At the r2SCAN level, Ag dopant at the fcc-Cu Σ27[1-10](115) STGB (one solute atom per 1.00 nm²) (remark: this method missed its lab check) shows a lowest segregation energy, referenced to a substitutional site in bulk Cu (negative values favour segregation) of -0.49 eV. According to r2SCAN, chlorine at the coincidence-lattice interface of copper (111) with the titanium-terminated (111) face of TiN (most stable interstitial site, one solute atom per 0.66 nm², matched at 4:3 surface cells, rotated by 30°, TiN strained by -2.4% and -2.4%) (remark: not checked against measurements; an idealized interface, with no sites tried inside the TiN) has an energy change on moving the solute from a substitutional site in bulk Cu to the segregation site of 0.02 eV.